First-principles data

CoNi3 (space group P63/mmc, hexagonal) by EAM (force field) -> elastic constant C44 57.12 GPa, Poisson's ratio (Hill average) 0.310, longitudinal speed of sound in a polycrystal 5.443 km/s, transverse speed of sound in a polycrystal 2.856 km/s, elastic Debye temperature 427.5 K
InGa3N2Sb2 (space group R3m) by PET-MAD-S 1.6 (machine-learned potential) -> elastic constant C44 27.57 GPa, Poisson's ratio (Hill average) 0.358, longitudinal speed of sound in a polycrystal 4.115 km/s, transverse speed of sound in a polycrystal 1.935 km/s, elastic Debye temperature 237.0 K
TaCuLi2Te4 (space group P-42m, tetragonal) by PET-OMat-S (machine-learned potential) -> elastic constant C44 5.21 GPa, highest zone-centre vibration of the computed cell 339.4 cm⁻¹, Poisson's ratio (Hill average) 0.255, longitudinal speed of sound in a polycrystal 1.976 km/s, transverse speed of sound in a polycrystal 1.134 km/s, elastic Debye temperature 117.3 K
Pb2Pd6Sc (space group P-62m, hexagonal) by PET-OMAD-S (machine-learned potential) -> elastic constant C44 25.63 GPa, Poisson's ratio (Hill average) 0.382, longitudinal speed of sound in a polycrystal 3.788 km/s, transverse speed of sound in a polycrystal 1.654 km/s, elastic Debye temperature 215.5 K
Ni2CuIn (space group I-4m2) by PET-OMat-S (machine-learned potential) -> elastic constant C44 61.11 GPa, Poisson's ratio (Hill average) 0.374, longitudinal speed of sound in a polycrystal 4.551 km/s, transverse speed of sound in a polycrystal 2.039 km/s, elastic Debye temperature 288.8 K
Ti2Nb2CN3 (space group P4/mmm) by MACE-MPA-0 (machine-learned potential) -> elastic constant C44 86.43 GPa, Poisson's ratio (Hill average) 0.301, longitudinal speed of sound in a polycrystal 8.203 km/s, transverse speed of sound in a polycrystal 4.378 km/s, elastic Debye temperature 666.6 K
SrCo2GeP (space group I4mm) by PET-OMat-S (machine-learned potential) -> elastic constant C44 47.43 GPa, Poisson's ratio (Hill average) 0.273, longitudinal speed of sound in a polycrystal 4.568 km/s, transverse speed of sound in a polycrystal 2.551 km/s, elastic Debye temperature 326.5 K
CuNiCo10 (space group P3m1, trigonal) by SevenNet-0 (machine-learned potential) -> elastic constant C44 42.68 GPa, Poisson's ratio (Hill average) 0.326
Pb4SSe2Te (space group R3m, rhombohedral) by PET-OMat-S (machine-learned potential) -> elastic constant C44 34.86 GPa, Poisson's ratio (Hill average) 0.282, longitudinal speed of sound in a polycrystal 3.034 km/s, transverse speed of sound in a polycrystal 1.672 km/s, elastic Debye temperature 177.5 K
Sc3O (space group R-3c, rhombohedral) by MACE-MPA-0 (machine-learned potential) -> elastic constant C44 52.25 GPa, Poisson's ratio (Hill average) 0.263, longitudinal speed of sound in a polycrystal 6.719 km/s, transverse speed of sound in a polycrystal 3.811 km/s, elastic Debye temperature 483.4 K
TlKCl2 (space group R3m, rhombohedral) by SevenNet-l3i5 (machine-learned potential) -> elastic constant C44 6.53 GPa, Poisson's ratio (Hill average) 0.345, longitudinal speed of sound in a polycrystal 2.547 km/s, transverse speed of sound in a polycrystal 1.239 km/s, elastic Debye temperature 128.3 K
AlTa4Ge (space group I422, tetragonal) by PET-OMAD-S (machine-learned potential) -> elastic constant C44 112.2 GPa, Poisson's ratio (Hill average) 0.286, longitudinal speed of sound in a polycrystal 4.729 km/s, transverse speed of sound in a polycrystal 2.587 km/s, elastic Debye temperature 336.7 K
NiFr2F4 (space group I4/mmm, tetragonal) by PET-MAD-S 1.6 (machine-learned potential) -> elastic constant C44 5.56 GPa, highest zone-centre vibration of the computed cell 569.9 cm⁻¹, Poisson's ratio (Hill average) 0.366, longitudinal speed of sound in a polycrystal 2.311 km/s, transverse speed of sound in a polycrystal 1.062 km/s, elastic Debye temperature 122.0 K
ordered Sr0.5Ca0.5F (space group R-3m, rhombohedral) by SevenNet-l3i5 (machine-learned potential) -> elastic constant C44 20.20 GPa, Poisson's ratio (Hill average) 0.229
Th2NBiO (space group I-4m2) by GGA-PBEsol -> elastic constant C44 31.62 GPa, Poisson's ratio (Hill average) 0.291, longitudinal speed of sound in a polycrystal 3.885 km/s, transverse speed of sound in a polycrystal 2.110 km/s, elastic Debye temperature 253.7 K
BiAu4Pd4 (space group I4/mmm, tetragonal) by PET-OMAD-S (machine-learned potential) -> elastic constant C44 44.64 GPa, Poisson's ratio (Hill average) 0.397, longitudinal speed of sound in a polycrystal 3.607 km/s, transverse speed of sound in a polycrystal 1.494 km/s, elastic Debye temperature 197.2 K
WRu2Ni2 (space group Fmm2) by MACE-MPA-0 (machine-learned potential) -> elastic constant C44 145.3 GPa, Poisson's ratio (Hill average) 0.333, longitudinal speed of sound in a polycrystal 5.561 km/s, transverse speed of sound in a polycrystal 2.786 km/s, elastic Debye temperature 392.4 K
RbHI2 (space group I4/mcm, tetragonal) by HSE06 -> elastic constant C44 3.22 GPa, Poisson's ratio (Hill average) 0.276, longitudinal speed of sound in a polycrystal 1.981 km/s, transverse speed of sound in a polycrystal 1.102 km/s, elastic Debye temperature 107.3 K
FePtPdNi (space group R3m) by PET-OMat-S (machine-learned potential) -> elastic constant C44 65.69 GPa, Poisson's ratio (Hill average) 0.296, longitudinal speed of sound in a polycrystal 4.563 km/s, transverse speed of sound in a polycrystal 2.457 km/s, elastic Debye temperature 341.6 K
CoLa2Si (space group R3m, rhombohedral) by SevenNet-l3i5 (machine-learned potential) (remark: doubtful: it relaxed to a cell whose proportions differ from the given one's by over 8%) -> elastic constant C44 3.32 GPa, Poisson's ratio (Hill average) 0.459, longitudinal speed of sound in a polycrystal 2.889 km/s, transverse speed of sound in a polycrystal 0.796 km/s, elastic Debye temperature 91.28 K
Pd3Ir2 (space group R-3m, rhombohedral) by SevenNet-l3i5 (machine-learned potential) -> elastic constant C44 47.58 GPa, Poisson's ratio (Hill average) 0.360, longitudinal speed of sound in a polycrystal 4.426 km/s, transverse speed of sound in a polycrystal 2.071 km/s, elastic Debye temperature 280.5 K
BiSrSe2F (space group P4/nmm, tetragonal) by PET-MAD-S 1.6+D3(BJ) (machine-learned potential) (remark: doubtful: the cell is unstable against strain in DFT) -> elastic constant C44 9.34 GPa, Poisson's ratio (Hill average) 0.336
Ga3MgCa (space group I-4m2, tetragonal) by MACE-MPA-0 (machine-learned potential) -> elastic constant C44 27.21 GPa, Poisson's ratio (Hill average) 0.251, longitudinal speed of sound in a polycrystal 4.214 km/s, transverse speed of sound in a polycrystal 2.431 km/s, elastic Debye temperature 289.6 K
CoPt2Cu (space group I4/mmm) by EAM (force field) -> elastic constant C44 89.86 GPa, Poisson's ratio (Hill average) 0.374, longitudinal speed of sound in a polycrystal 4.210 km/s, transverse speed of sound in a polycrystal 1.891 km/s, elastic Debye temperature 271.3 K
Bi2LiK2Rb2Cs (space group R-3m, rhombohedral) by GGA-PBEsol -> elastic constant C44 2.26 GPa, highest zone-centre vibration of the computed cell 424.2 cm⁻¹, energy of mixing from Rb3K2LiBi2 and Cs3K2LiBi2 in the R-3m structure -2.887 meV/atom, Poisson's ratio (Hill average) 0.301
H3SeBr (space group R3m) by rev-vdW-DF2 (remark: doubtful: it relaxed to a cell whose proportions differ from the given one's by over 8%) -> elastic constant C44 10.33 GPa, Poisson's ratio (Hill average) 0.287
Ta2VO6 (space group P-31m) by PET-OMat-S (machine-learned potential) -> elastic constant C44 59.73 GPa, Poisson's ratio (Hill average) 0.263, longitudinal speed of sound in a polycrystal 5.267 km/s, transverse speed of sound in a polycrystal 2.985 km/s, elastic Debye temperature 427.8 K
V7Pt (space group I4/mmm) by MEAM (force field) -> elastic constant C44 64.00 GPa, Poisson's ratio (Hill average) 0.339, longitudinal speed of sound in a polycrystal 5.594 km/s, transverse speed of sound in a polycrystal 2.758 km/s, elastic Debye temperature 382.1 K
HgCd2S2Te (space group I-4m2, tetragonal) by SevenNet-l3i5 (machine-learned potential) -> elastic constant C44 18.28 GPa, Poisson's ratio (Hill average) 0.365, longitudinal speed of sound in a polycrystal 3.272 km/s, transverse speed of sound in a polycrystal 1.509 km/s, elastic Debye temperature 163.6 K
RbCl3 (space group R-3m) by LDA -> elastic constant C44 -0.82 GPa
SnCs2Br4I2 (space group I4/mmm, tetragonal) by GGA-PBEsol -> elastic constant C44 7.36 GPa, Poisson's ratio (Hill average) 0.282, longitudinal speed of sound in a polycrystal 1.983 km/s, transverse speed of sound in a polycrystal 1.092 km/s, elastic Debye temperature 107.9 K
ZnCoY2 (space group Fm-3m, cubic) by GGA-PBEsol -> elastic constant C44 34.35 GPa, Poisson's ratio (Hill average) 0.318, longitudinal speed of sound in a polycrystal 4.515 km/s, transverse speed of sound in a polycrystal 2.331 km/s, elastic Debye temperature 288.1 K